Crystal	Space group	Method	Shear modulus [GPa]	Young's modulus [GPa]
Au$_5$RuSb$_5$BrF$_{36}$	#2	r2SCAN+rVV10	8	21
CaNb2O4	Cmm2	DFT-PBEsol	87	222